DFT results

According to DFT (r2SCAN), Bi₂Ge₃O₉ (#176) ((0001) in-plane biaxial strain of +0.5%) has a strain-induced change in total energy of 0.120 meV/atom and an avg. in-plane stress (+ = tension) of 0.528 GPa.
According to MACE-MPA-0 (machine-learned potential), CeBiTe (#129) ((100) in-plane biaxial strain of -3%) has a strain-induced change in total energy of 13.35 meV/atom and an avg. in-plane stress (+ = tension) of -2.287 GPa.
According to PET-MAD-S 1.6 (machine-learned potential), M'-type LuTaO₄ ((100) in-plane biaxial strain of -1%) has a strain-induced change in total energy of 2.154 meV/atom and an avg. in-plane stress (+ = tension) of -2.884 GPa.
At the DFT (r2SCAN) level, CrCo₂PdN (#123) (ε_[001] = +0.8%, uniaxial) (remark: doubtful: two programs disagree under PBEsol) shows a strain-induced change in total energy of 0.208 meV/atom and a stress along the uniaxial loading direction (positive for tension) of 0.802 GPa.
At the DFT (r2SCAN) level, Cu2CdGeTe4 (I-42m) (+2% uniaxial strain along [001], other dimensions held) shows a strain-induced change in total energy of 2.189 meV/atom and a stress along the uniaxial loading direction (positive for tension) of 1.317 GPa.
According to SevenNet-l3i5 (machine-learned potential), Fe4CoNi15 (P4/mmm) (-3% uniaxial strain along [110]) has a strain-induced change in total energy of 8.114 meV/atom and a stress along the uniaxial loading direction (positive for tension) of -8.278 GPa.
At the PET-OMat-S (machine-learned potential) level, CdIn₄P₄S (#160) ((0001) in-plane biaxial strain of +2%) shows a strain-induced change in total energy of 7.510 meV/atom and an avg. in-plane stress (+ = tension) of 2.238 GPa.
At the r2SCAN+D3(BJ) level, C2H2N4O12 (P21/c) (+2.4% biaxial strain in the (010) plane, other dimensions held) shows a strain-induced change in total energy of 0.834 meV/atom and an avg. in-plane stress (+ = tension) of 0.447 GPa.
According to PET-OMat-S (machine-learned potential), Cs₂MnF₅ (#123) ((001) in-plane biaxial strain of +0.5%) (remark: not the ground state) has a strain-induced change in total energy of 0.116 meV/atom and an avg. in-plane stress (+ = tension) of 0.162 GPa.
According to optPBE-vdW, K₃AsP₂ (#15) (ε_[100] = -0.8%, uniaxial) has a strain-induced change in total energy of -0.027 meV/atom and a stress along the uniaxial loading direction (positive for tension) of 0.099 GPa.
At the CHGNet 0.3.0 (machine-learned potential) level, Fe₂AlB₂ MAB phase ((001) biaxial strain, ε∥ = +2.4%, ε⊥ = 0) shows a strain-induced change in total energy of 11.59 meV/atom and an avg. in-plane stress (+ = tension) of 8.214 GPa.
According to PET-OMat-S (machine-learned potential), C38-type MnAlGe (ε_[100] = +1%, uniaxial) has a strain-induced change in total energy of 0.493 meV/atom and a stress along the uniaxial loading direction (positive for tension) of 1.071 GPa.
According to DFT (PBEsol), Fe₂CoNi (#123) ((110) in-plane biaxial strain of -3%) (remark: doubtful) has a strain-induced change in total energy of 28.58 meV/atom.
According to DFT (r2SCAN), ZrTiGe₂O₈ (#82) ((001) in-plane biaxial strain of -1.2%) has a strain-induced change in total energy of 4.516 meV/atom and an avg. in-plane stress (+ = tension) of -6.106 GPa.
According to DFT (r2SCAN), TaMo15 (Pm-3m) (+1.5% biaxial strain in the (001) plane) (remark: doubtful) has a strain-induced change in total energy of 12.62 meV/atom.
At the MACE-MPA-0 (machine-learned potential) level, layered perovskite Sr₂MoO₄ (applied [110]–[001] shear of +2.4%) shows a strain-induced change in total energy of 1.225 meV/atom and a shearing stress of 1.108 GPa.
At the BEEF-vdW level, Zr2Pt2Te3Se5 (Pm) (-0.8% uniaxial strain along [010]) shows a strain-induced change in total energy of 0.502 meV/atom and a stress along the uniaxial loading direction (positive for tension) of -0.667 GPa.
At the BEEF-vdW level, W₂Mo₂S₅Te₃ (#156) (ε_[112̄0] = -2.4%, uniaxial) shows a strain-induced change in total energy of 7.032 meV/atom and a stress along the uniaxial loading direction (positive for tension) of -4.339 GPa.
According to DFT (PBEsol), CuBS₂ (#4) (ε_[001] = +0.75%, uniaxial) has a strain-induced change in total energy of 0.380 meV/atom and a stress along the uniaxial loading direction (positive for tension) of 1.128 GPa.
At the EAM (force field) level, C15 ZrFe2 (Fd-3m) (-0.5% biaxial strain in the (001) plane) shows a strain-induced change in total energy of 0.738 meV/atom and an avg. in-plane stress (+ = tension) of -1.733 GPa.
According to hybrid DFT (HSE06), Sc₂PdSi₂ (#12) (ε_[001] = +1.2%, uniaxial) has a strain-induced change in total energy of 1.312 meV/atom and a stress along the uniaxial loading direction (positive for tension) of 2.007 GPa.
According to MACE-MPA-0 (machine-learned potential), Ca₂ZnSb₂ (#12) ((010) in-plane biaxial strain of +2%) has a strain-induced change in total energy of 4.749 meV/atom and an avg. in-plane stress (+ = tension) of 1.329 GPa.
At the PET-OMAD-S (machine-learned potential) level, BaAl₄ (#139) ((001) in-plane biaxial strain of -1.5%) shows a strain-induced change in total energy of 2.902 meV/atom and an avg. in-plane stress (+ = tension) of -1.386 GPa.
According to CHGNet 0.3.0 (machine-learned potential), FeSi₅ (#140) ((001) in-plane biaxial strain of -3%) has a strain-induced change in total energy of 11.68 meV/atom and an avg. in-plane stress (+ = tension) of -4.802 GPa.
At the DFT (PBEsol) level, WAu4 (I4/m) (+1% uniaxial strain along [100]) shows a strain-induced change in total energy of 0.356 meV/atom and a stress along the uniaxial loading direction (positive for tension) of 0.749 GPa.
According to PET-MAD-S 1.6 (machine-learned potential), Mg₂ZnSe₂Te (#119) (applied [100]–[001] shear of +2.25%) has a strain-induced change in total energy of 1.298 meV/atom and a shearing stress of 0.620 GPa.
At the MACE-MPA-0 (machine-learned potential) level, Sc4PAsBi2 (P2/m) (-3% biaxial strain in the (010) plane) shows a strain-induced change in total energy of 19.04 meV/atom and an avg. in-plane stress (+ = tension) of -4.641 GPa.
At the PET-OMat-S (machine-learned potential) level, TiNbCu₄Al₂ (#123) ((001) in-plane biaxial strain of -1%) shows a strain-induced change in total energy of 0.988 meV/atom and an avg. in-plane stress (+ = tension) of -1.103 GPa.
According to MACE-MPA-0 (machine-learned potential), HfFeAl₅ (#123) ((110) in-plane biaxial strain of -1.2%) has a strain-induced change in total energy of 4.129 meV/atom and an avg. in-plane stress (+ = tension) of -3.543 GPa.
At the DFT (r2SCAN) level, WRu₂Ni₃Al₄ (#99) (ε_[110] = +2%, uniaxial) (remark: doubtful) shows a strain-induced change in total energy of 3.803 meV/atom.
At the rigid-ion Morse (force field) level, SrAl2O4 (P21) (-1% biaxial strain in the (100) plane) shows a strain-induced change in total energy of 0.846 meV/atom and an avg. in-plane stress (+ = tension) of -1.062 GPa.
According to PET-OMAD-S (machine-learned potential), Pt2In3 (P-3m1) (-3% uniaxial strain along [0001]) has a strain-induced change in total energy of 9.865 meV/atom and a stress along the uniaxial loading direction (positive for tension) of -5.680 GPa.